DFT results

Calculations on C<sub>i</sub><sup>×</sup> in Mo<sub>7</sub>Ag [No. 123] (molybdenum-rich, 32 atoms/cell) with DFT-PBEsol yield a ΔE<sub>f</sub> of 0.8 eV.
With rVV10, we obtain for V<sub>Nb</sub><sup>×</sup> in Nb<sub>2</sub>WS<sub>5</sub>Se [No. 8] (36-atom cell, chemical potentials of the pure elements) a ΔE<sub>f</sub> of 5.7 eV.